Within PBEsol, the band of the O-C stretch of CH bonded to two C and O (mixed with the C-C stretch of CH3 bonded to C; one mode per cell) at the reacting site after the step AlMe2(OiPr) → AlMe(OiPr)* + Me* on bare Mo(110) (1.1 nm² cell) (remark: not checked against measurements; the product may have lower forms) is found to have an absolute IR intensity A per cell (E-field perpendicular to the surface) of 13 km/mol.
The band of the skeletal bend at CH bonded to two C (mixed with the C-C stretch of CH bonded to two C; skeletal bend at C bonded to two C and Si; the higher in wavenumber of 2 such; one mode per cell) at the reacting site after the step O-H* + SiPh(OMe)3 → O-SiPh(OMe)2* + MeOH on Q³ α-cristobalite SiO2(101) surface (4.9 SiOH nm⁻²) (1.6 nm² cell) was studied in r²SCAN+rVV10 (remark: not checked against measurements; the product may have lower forms), where its absolute IR intensity A per cell (E-field perpendicular to the surface) equals 0.4 km/mol.
The band of the C-C stretch of CH3 bonded to C (mixed with the C-C stretch of CH2 bonded to C and Si; one mode per cell) at the reacting site after the step O-H* + Si(nPr)Cl3 → O-Si(nPr)Cl2* + HCl on hydroxyl-terminated α-Al2O3(0001) (15.3 μ-OH/nm²) (1.4 nm² cell) was studied in rev-vdW-DF2 (remark: not checked against measurements; the product may have lower forms), where its absolute IR intensity A per cell (E-field perpendicular to the surface) equals 0.3 km/mol.
The band of the wag of PH2 bonded to Si (one mode per cell) at the reacting site after the step PH3(g) → PH2* + H* (at the two atoms of one dimer (bare Si and bare Si)) on clean Si0.75Ge0.25(001)-(2×1) surface (2.4 nm² cell) was studied in PBEsol (remark: not checked against measurements; the product may have lower forms), where its absolute IR intensity A per cell (E-field perpendicular to the surface) equals 1.1 km/mol.
The band of the skeletal bend at Si bonded to four O (mixed with the skeletal bend at O bonded to C and Si; rock of CH3 bonded to C; the higher in wavenumber of 2 such; one mode per cell) at the reacting site after the step O-H* + Si(OEt)4 → O-Si(OEt)3* + EtOH on amorphous InGaZnO4 with 6.9 OH per nm² (1.2 nm² cell) was studied in PBEsol (remark: not checked against measurements; one small patch, and a learned potential made the glass; the product may have lower forms; rough, from few k-points), where its IIR per cell (in-plane, x + y) equals 52 km/mol.
The band of the symmetric Si-Cl stretch of Cl bonded to Si (mixed with the Si-Si stretch of SiH bonded to two Cl and Si; one mode per cell) at the reacting site after the step SiHCl3(g) → SiHCl2* + Cl* (at two neighbouring top atoms (bare Si and bare Si)) on otherwise hydrogen-covered silicon (111) face (1.2 nm² cell) was studied in r²SCAN+rVV10 (remark: not checked against measurements; the product may have lower forms), where its absolute IR intensity A per cell (E-field perpendicular to the surface) equals 29 km/mol.
The band of the N-C stretch of CH2 bonded to C and N (mixed with the N-C stretch of CH3 bonded to N; the higher in wavenumber of 2 such; one mode per cell) at the reacting site before the step N-Hf(NH2)(NEtMe)2* + NH3 → N-Hf(NH2)2(NEtMe)* + HNEtMe (earlier: Hf(NEtMe)4 binds at N-H and loses NEtMe as HNEtMe, then NH3 replaces the grafted group's NEtMe with NH2, releasing HNEtMe) on β-Si3N4(0001) with 6.0 NH2/nm² and 6.0 NH/nm² (1.5 nm² cell) was studied in PBEsol (remark: not checked against measurements; rough, from few k-points), where its IIR per cell (in-plane, x + y) equals 34 km/mol.
Within rev-vdW-DF2, the band of the symmetric C-H stretch of CH3 bonded to three Ru (one mode per cell) at the reacting site after the step OMe* → O* + CH3* (earlier: OMe is adsorbed alone) on pristine Ru(0001) slab (1.0 nm² cell) (remark: not checked against measurements; the product may have lower forms) is found to have an absolute IR intensity A per cell (E-field perpendicular to the surface) of 0.1 km/mol.
The band of the symmetric Rh-Al stretch of Al bonded to two C and three Rh (mixed with the motion of the slab's own bonds; one mode per cell) at the reacting site after the step AlMe3 → AlMe2* + Me* on pristine Rh(111) slab (1.0 nm² cell) was studied in rev-vdW-DF2 (remark: not checked against measurements; the product may have lower forms), where its absolute IR intensity A per cell (E-field perpendicular to the surface) equals 3.3 km/mol.
Within rev-vdW-DF2, the band of the C-C stretch of CH bonded to two C (mixed with the C-C stretch of CH bonded to two C and Cu; bend of CH bonded to two C and Cu; one mode per cell) at the reacting site after the step RuCp2 → Ru(C5H5)* + C5H5* on pristine Cu(111) slab (0.9 nm² cell) (remark: not checked against measurements; the product may have lower forms) is found to have an absolute IR intensity A per cell (E-field perpendicular to the surface) of 0.0 km/mol.
Within PBEsol, the band of the Zr-O stretch of O bonded to Mo and three Zr (mixed with the Mo-O stretch of O bonded to Mo and three Zr; Zr-O stretch of O bonded to Mo and Zr; one mode per cell) at the reacting site after the step O-H* + MoO2Cl2 → O-MoO2Cl* + HCl on hydroxylated monoclinic ZrO2(-111), with 4.5 bridging OH per nm² (1.3 nm² cell) (remark: not checked against measurements; the product may have lower forms; less sure, as it couples to atoms that were held) is found to have an absolute IR intensity A per cell (E-field perpendicular to the surface) of 1.4 km/mol.
The band of the antisymmetric Si-C stretch of CH3 bonded to Si (mixed with the rock of CH3 bonded to Si; 2 modes per cell) at the reacting site after the step O-H* + SiMe3Cl → O-SiMe3* + HCl on hydroxylated m-HfO2(-111) with 2.3 terminal and 2.3 bridging OH groups per nm² (1.3 nm² cell) was studied in PBEsol (remark: not checked against measurements; the product may have lower forms; rough, from few k-points), where its IIR per cell (in-plane, x + y) equals 4.0 km/mol.
Within rev-vdW-DF2, the band of the Al-N stretch of NH bonded to Al and Mo (mixed with the Mo-N stretch of NH bonded to Al and Mo; one mode per cell) at the reacting site after the step N-H* + MoO2Cl2 → N-MoO2Cl* + HCl on AlN(10-10), with one NH2 on each top Al and one H on each top N (0.9 nm² cell) (remark: not checked against measurements; the product may have lower forms) is found to have an absolute IR intensity A per cell (E-field perpendicular to the surface) of 61 km/mol.
The band of the Ge-Cl stretch of Cl bonded to Ge (one mode per cell) at the reacting site before the step MoO2Cl* → MoO2* + Cl* (earlier: MoO2Cl2 dissociates at its bond to Cl) on bare buckled-dimer Ge(100)-p(2×2) surface (1.3 nm² cell) was studied in PBEsol (remark: not checked against measurements), where its absolute IR intensity A per cell (E-field perpendicular to the surface) equals 4.6 km/mol.
Within rev-vdW-DF2, the band of the wag of SH2 bonded to Zn (the 3rd highest in wavenumber of 3 such; one mode per cell) at the reacting site after the step S-H* + MoO2Cl2 → S-MoO2Cl* + HCl on sphalerite-type ZnS(110) with a 2:1 mix of molecular and dissociated (SH + H) H2S, totaling one molecule per surface Zn (1.2 nm² cell) (remark: not checked against measurements; the product may have lower forms) is found to have an absolute IR intensity A per cell (E-field perpendicular to the surface) of 1.7 km/mol.
The band of the La-O stretch of O bonded to Hf and three La (the higher in wavenumber of 2 such; one mode per cell) at the reacting site after the step O-H* + O-HfCl3* → (O)2HfCl2* + HCl (earlier: HfCl4 binds at O-H and loses Cl as HCl) on (0001)-oriented hexagonal La2O3 with a hydroxylated surface (OH coverage: 10.0 nm⁻²) (1.2 nm² cell) was studied in PBEsol (remark: not checked against measurements; one of several forms of this termination; the product may have lower forms; less sure, as it couples to atoms that were held), where its absolute IR intensity A per cell (E-field perpendicular to the surface) equals 17 km/mol.